Calculations on RbKHgTe (space group F-43m) with M06-SX yield a calculated largest spacing between adjacent energy levels near the Fermi level of 2.491 eV and a calculated occupied-unoccupied gap of 2.491 eV.
With EAM (force field), we obtain for CoAgAl2 (space group P-3m1, No. 164) (remark: doubtful: it relaxed to a cell whose proportions differ from the given one's by over 8%) a K0 of 109 GPa.
Calculations on a (10-10) surface slab of La2Ir (about 11 Å thick, with lutetium in place of the outermost lanthanum) with PBEsol+SOC yield a work function Φ of 3.2 eV.
With r2SCAN, we obtain for MgTiZn2 (space group P4/mmm, No. 123) a unit-cell edge length a of 4.365 Å and a lattice parameter c of 3.347 Å.
Calculations on LiLuSeS (space group P1, No. 1) with HISS yield a directionally averaged hole effective mass (harmonic mean) of 0.651 m_e, a GH of 31.24 GPa, a polycrystalline Young's modulus (Hill) of 77.73 GPa, an ω_max(Γ) of the simulation cell of 289.6 1/cm, an enthalpy of mixing ΔH_mix from the R-3m end members LiLuS2 and LiLuSe2 of 6.595 meV per atom and a polycrystalline Poisson's ratio ν (Hill average) of 0.244.
With LDA, we obtain for the UBi2 (100) surface (space group P4/nmm, No. 129) (11.0-Å-thick slab) (remark: not the ground state; doubtful: it includes the strain energy of another functional's geometry) a γ_surf of 1.1 J/m2.
Calculations on the TaP (100) surface (space group I4_1md, No. 109) (9.9-Å-thick slab) with r2SCAN yield a nearest-neighbor distance averaged over all atoms of 2.468 Å, a film thickness t from the outermost nuclear positions of 8.479 Å and a minimum interatomic distance of 2.373 Å.
Calculations on the FeAl (110) surface (space group Imma, No. 74) (9.6-Å-thick slab) with r2SCAN yield a γ_surf of 2.1 J/m2.
Calculations on MgMo2Si2 (space group P4/mbm) with r2SCAN+SOC yield a density of states within about 0.2 eV of the Fermi energy of 0.148 states/eV per atom.
With HSE06, we obtain for Nb5Ru6Pt (space group Immm, No. 71) (remark: doubtful: it includes the strain energy of another functional's geometry) a ΔHf of -0.4 eV per atom.
With HSE06, we obtain for HfTaNb2Ni4Si8 (space group I4mm, No. 107) (remark: doubtful) an enthalpy of mixing ΔH_mix from the P4mm end members HfNbNi2Si4 and TaNbNi2Si4 of 1.672 meV per atom.
Calculations on a neutral vacancy on the Cu sublattice (site 2 of 2) in PtCu6Zn (space group P4/mmm, No. 123) (supercell of 32 atoms) with PBEsol yield a density of states within about 0.4 eV of the Fermi energy of 0.301 states/eV per atom.